Calculated properties

a-HfO2 with an OH site density of 6.7 sites/nm², tetrakis(dimethylamido)hafnium adsorbed on a full inhibitor layer of isopropanol (bound by iPrOH + OH* → C3H7O* + H2O; 5.0 per nm²), supercell area of 1.19 nm²
functional: transition-state theory on rev-vdW-DF2//r2SCAN+rVV10
remark: not checked against measurements; one patch of a glass that a learned potential made; with estimated vibrations
log10 of the molecular desorption rate constant in s⁻¹ at 150 °C: 12.9